When MgLa2GeO6 (space group P4/mmm) is calculated with r2SCAN, the theoretical band gap E_g is 3.57 eV.